With vdW-DF3-opt1, we obtain for cubic WRu$_2$Zn (Fm$\bar{3}$m, No. 225) a computed bandgap of 0.00 eV.
Calculations on trigonal SrZrV$_2$O$_8$ (P$\bar{3}$m1, No. 164) with r2SCAN+D3(BJ) yield a m$_e$* of 1.16 mₑ.
With WC, we obtain for tetragonal Mn$_2$PtGe (P4/mmm, No. 123) (-3.6% [100] uniaxial strain) a magnetization M of 1.55 μ_B/atom.
Calculations on D03 Fe$_3$Ga (at 2 GPa) with HSE06 hybrid DFT yield a computed bandgap of 0.00 eV.